monoclinic Li<sub>2</sub>BaSiSTe<sub>2</sub>Se (Cm, monoclinic) / DFT (PBEsol) / volume: 26.2 Å³ per atom
tetragonal Ti<sub>2</sub>W (I4/mmm, tetragonal), (110) surface, 6.8 Å thin film / v2-sregTM / density of states within about 0.2 eV of the Fermi level: 1.713 states/eV per atom
rhombohedral rubidium lanthanum thallium bromide (RbLaTl2Br6) (R3, #146), Ba_Rb center, sublattice concentration 1/4 / hybrid DFT (HSE06) / theoretical widest gap near the Fermi level: 4.531 eV / theoretical gap between filled and empty levels: 0.151 eV / net spin moment of the cell: 1 μB / largest spin moment on one atom: 0.050 μB
Co5NiAg2 (Cm), neutral Ag vacancy (next to 2 Ag and 11 Co), 24-atom cell / hybrid DFT (HSE06) / density of states within about 0.4 eV of the Fermi level: 0.284 states/eV per atom / spin polarisation near the Fermi level: -24.18 % / net spin moment of the cell: 32.26 μB / largest spin moment on one atom: 2.156 μB
Zr<sub>2</sub>InN MAX phase, As at the N position, site fraction 1/8 / DFT (PBEsol) / density of states within about 0.4 eV of the Fermi level: 0.415 states/eV per atom
Ta3Mo4Cr (P4/mmm), (110) surface, 4.5 Å film / DFT (r2SCAN) / surface energy: 2.91 J/m²
tetragonal InBi (indium monobismuthide) (P4/nmm, tetragonal), (100) surface, 7.3 Å thin film / DFT (LDA) (remark: doubtful: it includes the strain energy of another functional's geometry) / surface energy: 0.55 J/m²
trigonal CsRbPtC<sub>2</sub> (P3m1, trigonal) / HLE17 / theoretical smallest direct gap: 2.068 eV
Rh3Ga2Al2 (R-3m) / DFT (PBEsol) / bulk modulus: 171 GPa
CsKZnSn (Amm2), Na substituting for K, 1 in 8 / hybrid DFT (HSE06) (remark: doubtful: it includes the strain energy of another functional's geometry) / substitution energy: 0.28 eV
hexagonal TiAg<sub>2</sub> (P6/mmm, hexagonal), (10-11) surface, 8.9 Å thin film / DFT (PBEsol) / work function: 4.51 eV
orthorhombic Pb<sub>8</sub>Sn<sub>2</sub>SeS<sub>5</sub>Te<sub>4</sub> (Amm2, orthorhombic) / MACE-MPA-0 (machine-learned potential) / formation energy: -0.42 eV per atom
Ti<sub>3</sub>Ni, slab model of the (001) surface, thickness ≈ 8 Å / hybrid DFT (HSE06) / work function: 3.93 eV
monoclinic FeCr<sub>2</sub>S<sub>4</sub> (iron thiochromite) (C2/m, monoclinic) / DFT (r2SCAN) / formation energy: -0.55 eV per atom [experimental value: FeCr2S4 (daubreelite, Fd-3m): formation enthalpy -566.8 kJ/mol (298.15 K)]
trigonal Ga<sub>5</sub>AlAs<sub>6</sub> (P31m, trigonal), neutral Ga antisite on the As site (site 2 of 3), 36-atom supercell, referenced to the pure elements / DFT (LDA) (remark: doubtful: it includes the strain energy of another functional's geometry) / formation energy: 2.10 eV
rhombohedral In<sub>4</sub>Te<sub>2</sub>SeS (R3m, rhombohedral), Cl at the Te position (site 2 of 2), site fraction 1/8 / rVV10 / substitution energy: -0.48 eV